{"formula": "GdCuGe(11-20)", "sg": "P6_3/mmc, #194", "case": "8.4 Å film", "xc": "PBEsol", "surface formation energy [J m⁻²]": 1.6}
{"formula": "Mn3Rh2Pt(10-10)", "sg": "P-3m1, #164", "case": "3.7 Å film", "xc": "vdW-DF2", "remark": "doubtful: it includes the strain energy of another functional's geometry", "surface formation energy [J m⁻²]": 1.7}